Q: What does r²SCAN with HSE06 band edges give for bismuth replacing indium in monoclinic InAl7N8 [#8] (an ordered alloy, with the pure elements as reservoirs) (remark: not checked against measurements)?
A: The defect formation enthalpy with the Fermi energy at midgap is 3.69 eV and the lowest-formation-energy charge state at midgap is 1 e.

Task: estimate the rev-vdW-DF2 with HSE06 band edges result for arsenic replacing molybdenum in rhombohedral molybdenum disulfide (with the pure elements as reservoirs) (remark: not checked against measurements).
Answer: defect formation enthalpy with the Fermi energy at midgap 5.01 eV and lowest-formation-energy charge state at midgap -1 e

Q: What does r²SCAN with HSE06 band edges give for interstitial Mg in alpha-Si3N4 [P31c] (with the pure elements as reservoirs) (remark: a lower state may be missing; not checked against measurements)?
A: The defect formation enthalpy with the Fermi energy at midgap is 1.37 eV and the lowest-formation-energy charge state at midgap is 2 e.

Q: What does r²SCAN with HSE06 band edges give for cerium replacing zirconium in monoclinic HZO [#4] (an ordered alloy, with the pure elements as reservoirs) (remark: not checked against measurements)?
A: The defect formation enthalpy with the Fermi energy at midgap is 0.72 eV and the lowest-formation-energy charge state at midgap is 0.00 e.

Q: What does r²SCAN with HSE06 band edges give for a gold interstitial defect in diamond (carbon) (with the pure elements as reservoirs) (remark: a lower state may be missing; not converged with the cell's size; the guest may have taken a host atom's site; not checked against measurements)?
A: The defect formation enthalpy with the Fermi energy at midgap is 23.57 eV and the lowest-formation-energy charge state at midgap is 1 e.

Q: What does HSE give for interstitial N in zinc-blende BP [F-43m] (with the pure elements as reservoirs) (remark: a lower state may be missing; not checked against measurements)?
A: The defect formation enthalpy with the Fermi energy at midgap is 3.80 eV, the lowest-formation-energy charge state at midgap is 1 e, the defect formation energy ΔHD,q (q = +1, EF = EV) is 2.82 eV and the defect formation energy ΔHD,q (q = -1, EF = EV) is 5.09 eV.

Q: What does r²SCAN with HSE06 band edges give for rhenium replacing silicon in 3C-silicon carbide [#216] (with the pure elements as reservoirs) (remark: not checked against measurements)?
A: The defect formation enthalpy with the Fermi energy at midgap is 3.87 eV and the lowest-formation-energy charge state at midgap is 1 e.

Task: estimate the HSE result for Zr on Al's site in alpha-AlF3 [R-3c] (with the pure elements as reservoirs) (remark: a hybrid suits this metal reservoir poorly; not checked against measurements).
Answer: defect formation enthalpy with the Fermi energy at midgap -0.24 eV, lowest-formation-energy charge state at midgap 1 e, defect formation energy ΔHD,q (q = +1, EF = EV) -5.51 eV, defect formation energy ΔHD,q (q = 0, EF = EV) 1.99 eV, defect formation energy ΔHD,q (q = -1, EF = EV) 11.43 eV and defect formation energy ΔHD,q (q = -2, EF = EV) 21.96 eV

Q: What does rev-vdW-DF2 with HSE06 band edges give for interstitial K in zinc-blende AlAs [F-43m] (with the pure elements as reservoirs) (remark: a lower state may be missing; not checked against measurements)?
A: The defect formation enthalpy with the Fermi energy at midgap is 2.53 eV and the lowest-formation-energy charge state at midgap is 1 e.

Task: estimate the HSE result for vanadium replacing tungsten in 2H-tungsten diselenide (with the pure elements as reservoirs) (remark: a hybrid suits this metal reservoir poorly; not checked against measurements).
Answer: defect formation enthalpy with the Fermi energy at midgap -0.82 eV, lowest-formation-energy charge state at midgap -1 e and defect formation energy ΔHD,q (q = -1, EF = EV) -0.07 eV

Q: What does HSE give for gallium replacing lithium in ferroelectric lithium niobate [#161] (with the pure elements as reservoirs) (remark: not checked against measurements)?
A: The defect formation enthalpy with the Fermi energy at midgap is -0.35 eV, the lowest-formation-energy charge state at midgap is 2 e, the defect formation energy ΔHD,q (q = +2, EF = EV) is -5.58 eV and the defect formation energy ΔHD,q (q = +1, EF = EV) is -0.99 eV.

Q: What does HSE give for aluminum replacing titanium in macedonite (lead titanate) (with the pure elements as reservoirs) (remark: a hybrid suits this metal reservoir poorly; not checked against measurements)?
A: The defect formation enthalpy with the Fermi energy at midgap is 1.77 eV, the lowest-formation-energy charge state at midgap is -1 e and the defect formation energy ΔHD,q (q = -1, EF = EV) is 3.34 eV.

Q: What does rev-vdW-DF2 with HSE06 band edges give for oxygen replacing nitrogen in aluminum nitride (with the pure elements as reservoirs) (remark: not checked against measurements)?
A: The defect formation enthalpy with the Fermi energy at midgap is -2.16 eV and the lowest-formation-energy charge state at midgap is 1 e.

Task: estimate the r²SCAN with HSE06 band edges result for tin replacing tantalum in orthorhombic tantalum(V) nitride [#63] (on the 8f site with 6 N neighbours at a mean 2.09 Å, with the pure elements as reservoirs) (remark: not checked against measurements).
Answer: defect formation enthalpy with the Fermi energy at midgap 5.25 eV and lowest-formation-energy charge state at midgap -1 e

Task: estimate the r²SCAN with HSE06 band edges result for a gold interstitial defect in zinc oxide (with the pure elements as reservoirs) (remark: a lower state may be missing; not checked against measurements).
Answer: defect formation enthalpy with the Fermi energy at midgap 3.26 eV and lowest-formation-energy charge state at midgap 1 e

Q: What does r²SCAN with HSE06 band edges give for zirconium replacing germanium in tetragonal GeSi3 [#115] (an ordered alloy, with the pure elements as reservoirs) (remark: not checked against measurements)?
A: The defect formation enthalpy with the Fermi energy at midgap is 2.19 eV and the lowest-formation-energy charge state at midgap is 0.00 e.

Task: estimate the r²SCAN+rVV10 with HSE06 band edges result for silicon replacing arsenic in monoclinic arsenic triselenide [#12] (on the 4i site with 6 Se neighbours at a mean 2.68 Å, with the pure elements as reservoirs) (remark: not checked against measurements).
Answer: defect formation enthalpy with the Fermi energy at midgap -0.43 eV and lowest-formation-energy charge state at midgap 1 e

Task: estimate the rev-vdW-DF2 with HSE06 band edges result for fluorine replacing oxygen in alpha-tin monoxide (with the pure elements as reservoirs) (remark: an unsure finite-size correction; not checked against measurements).
Answer: defect formation enthalpy with the Fermi energy at midgap -0.21 eV and lowest-formation-energy charge state at midgap 1 e

Q: What does HSE give for a boron interstitial defect in rhombohedral barium titanate (with the pure elements as reservoirs) (remark: a lower state may be missing; not checked against measurements)?
A: The defect formation enthalpy with the Fermi energy at midgap is -1.69 eV, the lowest-formation-energy charge state at midgap is 3 e and the defect formation energy ΔHD,q (q = +3, EF = EV) is -8.12 eV.

Q: What does r²SCAN with HSE06 band edges give for yttrium replacing tantalum in B-tantalum pentoxide (with the pure elements as reservoirs) (remark: not checked against measurements)?
A: The defect formation enthalpy with the Fermi energy at midgap is 1.15 eV and the lowest-formation-energy charge state at midgap is -2 e.

Task: estimate the rev-vdW-DF2 with HSE06 band edges result for a fluorine interstitial defect in rhombohedral indium gallium zinc oxide [#160] (with the pure elements as reservoirs) (remark: a lower state may be missing; not checked against measurements).
Answer: defect formation enthalpy with the Fermi energy at midgap 0.13 eV and lowest-formation-energy charge state at midgap -1 e

Task: estimate the HSE result for O on Si's site in diamond cubic Si [Fd-3m] (with the pure elements as reservoirs) (remark: not checked against measurements).
Answer: defect formation enthalpy with the Fermi energy at midgap -0.10 eV, lowest-formation-energy charge state at midgap 0.00 e, defect formation energy ΔHD,q (q = 0, EF = EV) -0.10 eV and defect formation energy ΔHD,q (q = -1, EF = EV) 0.72 eV

Task: estimate the rev-vdW-DF2 with HSE06 band edges result for a fluorine interstitial defect in orthorhombic zirconia [#29] (with the pure elements as reservoirs) (remark: a lower state may be missing; not checked against measurements).
Answer: defect formation enthalpy with the Fermi energy at midgap -1.66 eV and lowest-formation-energy charge state at midgap -1 e

Q: What does r²SCAN with HSE06 band edges give for carbon replacing boron in zinc blende boron nitride (with the pure elements as reservoirs) (remark: not checked against measurements)?
A: The defect formation enthalpy with the Fermi energy at midgap is 4.51 eV and the lowest-formation-energy charge state at midgap is 1 e.

Q: What does HSE give for a silicon interstitial defect in gallium nitride (with the pure elements as reservoirs) (remark: a lower state may be missing; not checked against measurements)?
A: The defect formation enthalpy with the Fermi energy at midgap is 5.47 eV, the lowest-formation-energy charge state at midgap is 2 e, the defect formation energy ΔHD,q (q = +4, EF = EV) is -0.90 eV, the defect formation energy ΔHD,q (q = +2, EF = EV) is 2.26 eV and the defect formation energy ΔHD,q (q = 0, EF = EV) is 8.07 eV.

Q: What does HSE give for iridium replacing yttrium in cubic yttrium oxide [#206] (on the 8a site with 6 O neighbours at a mean 2.28 Å, with the pure elements as reservoirs) (remark: a hybrid suits this metal reservoir poorly; not checked against measurements)?
A: The defect formation enthalpy with the Fermi energy at midgap is 8.74 eV, the lowest-formation-energy charge state at midgap is 0.00 e, the defect formation energy ΔHD,q (q = +3, EF = EV) is 3.71 eV, the defect formation energy ΔHD,q (q = +2, EF = EV) is 4.53 eV, the defect formation energy ΔHD,q (q = +1, EF = EV) is 6.17 eV and the defect formation energy ΔHD,q (q = 0, EF = EV) is 8.74 eV.

Q: What does rev-vdW-DF2 with HSE06 band edges give for a ruthenium interstitial defect in fluorite calcium fluoride (with the pure elements as reservoirs) (remark: a lower state may be missing; not checked against measurements)?
A: The defect formation enthalpy with the Fermi energy at midgap is 6.18 eV and the lowest-formation-energy charge state at midgap is 1 e.

Task: estimate the rev-vdW-DF2 with HSE06 band edges result for germanium replacing arsenic in indium arsenide (with the pure elements as reservoirs) (remark: not checked against measurements).
Answer: defect formation enthalpy with the Fermi energy at midgap 1.36 eV and lowest-formation-energy charge state at midgap -1 e

Task: estimate the r²SCAN with HSE06 band edges result for carbon replacing oxygen in cubic dysprosium oxide (with chemical potentials relative to the elements of 0 eV for C and 0 eV for O) (remark: the guest's 4f shell is frozen; not checked against measurements).
Answer: defect formation enthalpy with the Fermi energy at midgap 8.75 eV

Task: estimate the HSE result for nitrogen replacing phosphorus in cubic In4AsP3 [#215] (an ordered alloy, with the pure elements as reservoirs) (remark: not checked against measurements).
Answer: defect formation enthalpy with the Fermi energy at midgap 1.73 eV, lowest-formation-energy charge state at midgap 0.00 e and defect formation energy ΔHD,q (q = 0, EF = EV) 1.73 eV

Task: estimate the HSE result for bromine replacing oxygen in m-hafnium oxide (on the 4e site with 3 Hf + 1 O neighbours at a mean 2.19 Å, with the pure elements as reservoirs) (remark: not checked against measurements).
Answer: defect formation enthalpy with the Fermi energy at midgap 5.73 eV, lowest-formation-energy charge state at midgap 1 e, defect formation energy ΔHD,q (q = +1, EF = EV) 2.89 eV and defect formation energy ΔHD,q (q = 0, EF = EV) 8.10 eV

Task: estimate the rev-vdW-DF2 with HSE06 band edges result for chromium replacing germanium in zinc blende GeSi [#216] (with the pure elements as reservoirs) (remark: not checked against measurements).
Answer: defect formation enthalpy with the Fermi energy at midgap 2.30 eV and lowest-formation-energy charge state at midgap 0.00 e